DFT results

Calculations on In2 O1 Sc6 in Fm-3m with DFT (r2SCAN) yield a heat of formation of -1.04 eV/atom.
With r2SCANh, we obtain for Ga1 O5 Sr1 Ta1 in C2/c a heat of formation of -2.96 eV/atom.
Calculations on ordered ZnTe0.2Se0.8 in I-4 with r2SCANh yield a heat of formation of -0.84 eV/atom.
With DFT (r2SCAN), we obtain for Co1 Sc2 Zr1 in Cmcm a heat of formation of -0.12 eV/atom.
Calculations on Mg1 Ni4 Sc3 in R-3m with DFT (r2SCAN) yield a heat of formation of -0.39 eV/atom.
With hybrid DFT (HSE06), we obtain for Cu1 K1 S3 Zr1 in Cmcm a heat of formation of -1.44 eV/atom.
With optB86b-vdW, we obtain for S1 Si1 in Pnma a heat of formation of -0.30 eV/atom.
With hybrid DFT (HSE06), we obtain for Cd1 S4 Sb2 in C2/m a heat of formation of -0.39 eV/atom.
With hybrid DFT (HSE06), we obtain for Ca1 O9 Sb4 in P2/c a heat of formation of -1.55 eV/atom.
With DFT (r2SCAN), we obtain for B6 Fe20 Nb3 in Fm-3m a heat of formation of -0.17 eV/atom.
With DFT (r2SCAN), we obtain for B4 Co3 Mn1 in Pm a heat of formation of -0.28 eV/atom.
Calculations on B1 Ni4 Si1 in P21/m with DFT (r2SCAN) yield a heat of formation of -0.36 eV/atom.
With DFT (r2SCAN), we obtain for B4 Fe3 in Immm a heat of formation of -0.15 eV/atom.
Calculations on olivine-type Mg2SnSe4 with DFT (r2SCAN) yield a heat of formation of -1.02 eV/atom.
With hybrid DFT (HSE06), we obtain for Ge1 Pt1 S1 in Pca21 a heat of formation of -0.71 eV/atom.
Calculations on Lu2 Mo1 O6 in C2/c with DFT (r2SCAN) yield a heat of formation of -3.16 eV/atom.
Calculations on Fe13Ga3 in Amm2 with DFT (r2SCAN) yield a heat of formation of -0.08 eV/atom.
Calculations on Hg6 Th1 in R-3 with DFT (r2SCAN) yield a heat of formation of -0.11 eV/atom.
With DFT (r2SCAN), we obtain for Al5 Cu5 Pr2 in Pmmm a heat of formation of -0.46 eV/atom.
With DFT (r2SCAN), we obtain for Ga3 Rh1 Y4 in Pmm2 a heat of formation of -0.75 eV/atom.
With hybrid DFT (HSE06), we obtain for P3 Ru1 in P-1 a heat of formation of -0.71 eV/atom.
Calculations on Hf3InC2 MAX phase with DFT (r2SCAN) yield a heat of formation of -0.94 eV/atom.
Calculations on Bi1 Si2 Zr5 in I4/mcm with DFT (r2SCAN) yield a heat of formation of -0.78 eV/atom.
Calculations on Bi2 Cd1 Sr1 in I4/mmm with r2SCAN+rVV10 yield a heat of formation of -0.59 eV/atom.
Calculations on F6 Ga1 V1 in R-3 with r2SCAN+rVV10 yield a heat of formation of -3.13 eV/atom.
With r2SCANh, we obtain for chalcopyrite-type LiPN2 a heat of formation of -0.99 eV/atom.
With hybrid DFT (HSE06), we obtain for Cu2CdSiSeS3 in Cm a heat of formation of -0.62 eV/atom.
With hybrid DFT (HSE06), we obtain for Cd4OS3 in P-43m a heat of formation of -0.79 eV/atom.
With HSEsol, we obtain for BeZnGe2Sb4 in I-42m a heat of formation of -0.01 eV/atom.
With DFT (r2SCAN), we obtain for Al1 O1 Zr3 in Pm-3m a heat of formation of -1.26 eV/atom.
Calculations on In1 Pt1 Sc1 in P-62m with DFT (r2SCAN) yield a heat of formation of -1.03 eV/atom.
Calculations on TiV2Mn in Immm with DFT (r2SCAN) yield a heat of formation of -0.06 eV/atom.